At the r2SCAN+rVV10 level, melt-quenched amorphous germanium-selenium (37 at.% Ge and 63 at.% Se) (remark: a learned potential made the glass) shows a harmonic heat capacity (100 K) of 0.220 J/(g K), a harmonic heat capacity (150 K) of 0.265 J/(g K), a harmonic heat capacity (200 K) of 0.288 J/(g K), a harmonic heat capacity (250 K) of 0.300 J/(g K), a harmonic heat capacity (300 K) of 0.307 J/(g K) and a harmonic heat capacity (400 K) of 0.315 J/(g K).

At the r2SCAN+rVV10 level, melt-quenched amorphous gallium-germanium-tellurium-selenium (11 at.% Ga, 31 at.% Ge, 10 at.% Te and 48 at.% Se) (remark: a learned potential made the glass) shows a harmonic heat capacity (500 K) of 0.303 J/(g K) and a harmonic heat capacity (600 K) of 0.305 J/(g K).

According to r2SCAN+rVV10, melt-quenched amorphous Hf$_{32.3}$Si$_{2.8}$O$_{54.5}$N$_{10.4}$ (remark: a learned potential made the glass) has a harmonic heat capacity (500 K) of 0.321 J/(g K) and a harmonic heat capacity (600 K) of 0.333 J/(g K).

At the r2SCAN+rVV10 level, melt-quenched amorphous Si$_{24.4}$La$_{14.4}$O$_{42.8}$N$_{18.4}$ (remark: a learned potential made the glass) shows a harmonic heat capacity (100 K) of 0.187 J/(g K), a harmonic heat capacity (150 K) of 0.277 J/(g K), a harmonic heat capacity (200 K) of 0.350 J/(g K), a harmonic heat capacity (250 K) of 0.409 J/(g K), a harmonic heat capacity (300 K) of 0.457 J/(g K) and a harmonic heat capacity (400 K) of 0.527 J/(g K).

According to r2SCAN+rVV10, melt-quenched amorphous Si$_{21.7}$Ti$_{8.5}$Al$_{3.7}$O$_{66}$ (remark: a learned potential made the glass) has a harmonic heat capacity (100 K) of 0.264 J/(g K), a harmonic heat capacity (150 K) of 0.412 J/(g K), a harmonic heat capacity (200 K) of 0.534 J/(g K), a harmonic heat capacity (250 K) of 0.636 J/(g K), a harmonic heat capacity (300 K) of 0.719 J/(g K) and a harmonic heat capacity (400 K) of 0.844 J/(g K).

At the r2SCAN meta-GGA level, amorphous iron-cobalt-boron (46 at.% Fe, 38 at.% Co and 16 at.% B) (remark: a learned potential made the glass) shows a harmonic heat capacity (100 K) of 0.229 J/(g K), a harmonic heat capacity (150 K) of 0.323 J/(g K), a harmonic heat capacity (200 K) of 0.379 J/(g K), a harmonic heat capacity (250 K) of 0.413 J/(g K), a harmonic heat capacity (300 K) of 0.435 J/(g K) and a harmonic heat capacity (400 K) of 0.460 J/(g K).

At the r2SCAN+rVV10 level, melt-quenched amorphous SiC$_{0.163}$ (density 2.503 g/cm³) (remark: a learned potential made the glass) shows a harmonic heat capacity (100 K) of 0.269 J/(g K), a harmonic heat capacity (150 K) of 0.438 J/(g K), a harmonic heat capacity (200 K) of 0.569 J/(g K), a harmonic heat capacity (250 K) of 0.663 J/(g K), a harmonic heat capacity (300 K) of 0.731 J/(g K) and a harmonic heat capacity (400 K) of 0.816 J/(g K).

At the r2SCAN+rVV10 level, melt-quenched amorphous Hf$_{24.7}$Ge$_{8.7}$O$_{66.7}$ (remark: a learned potential made the glass) shows a harmonic heat capacity (100 K) of 0.127 J/(g K), a harmonic heat capacity (150 K) of 0.189 J/(g K), a harmonic heat capacity (200 K) of 0.238 J/(g K), a harmonic heat capacity (250 K) of 0.276 J/(g K), a harmonic heat capacity (300 K) of 0.304 J/(g K) and a harmonic heat capacity (400 K) of 0.340 J/(g K).

According to r2SCAN+rVV10, an amorphous solid of 5.0% H, 53.5% N, 41.5% Si by atoms, at 2.8 g/cm³ (remark: a learned potential made the glass) has a harmonic heat capacity (100 K) of 0.162 J/(g K), a harmonic heat capacity (150 K) of 0.320 J/(g K), a harmonic heat capacity (200 K) of 0.472 J/(g K), a harmonic heat capacity (250 K) of 0.606 J/(g K), a harmonic heat capacity (300 K) of 0.718 J/(g K) and a harmonic heat capacity (400 K) of 0.885 J/(g K).

According to r2SCAN+rVV10, amorphous Sb34Ge15Se51 (remark: a learned potential made the glass) has a harmonic heat capacity (100 K) of 0.201 J/(g K), a harmonic heat capacity (150 K) of 0.233 J/(g K), a harmonic heat capacity (200 K) of 0.247 J/(g K), a harmonic heat capacity (250 K) of 0.255 J/(g K), a harmonic heat capacity (300 K) of 0.259 J/(g K) and a harmonic heat capacity (400 K) of 0.263 J/(g K).

At the r2SCAN meta-GGA level, amorphous iron-cobalt-nickel-zirconium (30 at.% Fe, 28 at.% Co, 22 at.% Ni and 20 at.% Zr) (remark: a learned potential made the glass) shows a harmonic heat capacity (500 K) of 0.378 J/(g K) and a harmonic heat capacity (600 K) of 0.381 J/(g K).

According to r2SCAN+rVV10, melt-quenched amorphous Ga$_{19}$Ge$_{10.2}$Si$_{7.3}$O$_{63.5}$ (remark: a learned potential made the glass) has a harmonic heat capacity (500 K) of 0.646 J/(g K) and a harmonic heat capacity (600 K) of 0.675 J/(g K).